According to PET-MAD-S 1.6 (machine-learned potential), InAl2 in Cmcm has a lowest optical-branch frequency at the BZ center (negative for an imaginary mode) of 42.55 1/cm.

According to GGA-PBE, Mn2SSe in C222 has a CBM effective mass of 1.19 m_0.

At the MACE-MPA-0 (machine-learned potential) level, Cu2InAlO4 in R-3m ([0001] axis strained uniaxially by +1%) shows a volume per atom of 12.3 Å³ per atom.

At the DFT-LDA level, LiInTe2 in P3m1 (remark: doubtful) shows a VRH shear modulus G of 8.23 GPa, an E_Hill of 22.43 GPa, a second-order elastic constant C11 of 45.84 GPa, a second-order elastic constant C12 of 30.22 GPa, a second-order elastic constant C13 of 14.57 GPa and a second-order elastic constant C33 of 40.76 GPa.